Calculated properties

Ta₃TiC₂P₂ (space group P3m1), in the TiV₃C₂P₂ lattice | HSE03+SOC | calculated bandgap energy: 0.00 eV